DFT results

When BeB31ON31 (R3m) is calculated with r2SCAN meta-GGA, the K_0 is 383 GPa.